Computed values

Q: What does r2SCAN give for Co migration along the hcp Ru (11-22)[1-100] symmetric tilt GB (remark: this method missed its lab check)?
A: The segregation energy, E_seg, with respect to the most stable bulk site in Ru (negative for attraction) is -0.16 eV.